DFT results

formula & system & method & remark & final kinetic energy of the scattered Cl atom [eV] & retained energy fraction of reflected Cl [%] & outgoing angle of the reflected chlorine atom with respect to the surface normal [°] & total scattering angle of reflected Cl with respect to the incident beam direction [°] \\
\hline
adsorbate-free W(110) & one impact of a neutral 5 eV Cl atom, impact along the surface normal, target point offset 0.1 Å from the highest W, lateral distances 0.10 Å to top W and 1.48 Å to subsurface W (2.1 Å deep), substrate temperature 0 K & r²SCAN molecular dynamics & not checked against measurements; one trajectory, not a mean & 2.40 & 48.0 & 12 & 168 \\